Simulation summary

formula & space group & case & theory & remark & result \\
\hline
rhombohedral BaBiO3 & R-3 & +0.8% uniaxial strain along [0001] & PET-OMat-S (machine-learned potential) & - & E$_{strain}$ 0.397 meV atom⁻¹; uniaxial normal stress (compression negative) 0.936 GPa \\
Mg2Pb3S5 & R-3m & +2% uniaxial strain along [1-100] & GGA-PBEsol & - & E$_{strain}$ 1.887 meV atom⁻¹; uniaxial normal stress (compression negative) 1.350 GPa \\
In$_{2}$AlN$_{3}$ & P3m1, #156 & under biaxial strain of -3% in the (0001) plane & r²SCAN & - & average volume per atom 13 Å³ per atom \\
CaPdAl$_{6}$ & P4/mmm, #123 & under biaxial strain of -2.4% in the (001) plane & HSE & doubtful & E$_{strain}$ 6.651 meV atom⁻¹ \\